Calculated properties

We ran GGA-PBE on Cr(OH)S (I4₁md, tetragonal) and found that its enthalpy of formation is -1.04 eV per atom.

When LaScSe3 (Pnma) is calculated with r2SCANh, the enthalpy of formation is -2.16 eV per atom.